Simulation summary

strontium-doped Hf₀.₅Zr₀.₅O₂ in the polar Pca2_1 phase, Sr on 6.25% of cation sites with compensating V_O on 3.12% of O sites, (111) film at +2% biaxial strain, one quasi-random Hf15Zr15Sr2O62 cell / r2SCAN+rVV10 / average polar anion displacement relative to the fluorite structure: 0.250 Å / mean in-plane stress (tensile positive): 5.6 GPa
magnesium-doped HfO₂ in the polar Pca2_1 phase, Mg on 6.25% of cation sites with compensating V_O on 3.12% of O sites, (111) film at 0% biaxial strain, one quasi-random Hf30Mg2O62 cell / r2SCAN+rVV10 / average polar anion displacement relative to the fluorite structure: 0.249 Å
beryllium-doped Hf₀.₅Zr₀.₅O₂ in the polar Pca2_1 phase, Be on 3.12% of cation sites with compensating V_O on 1.56% of O sites, (001) film at -2% biaxial strain, one quasi-random Zr16Hf15BeO63 cell / r2SCAN+rVV10 / average polar anion displacement relative to the fluorite structure: 0.251 Å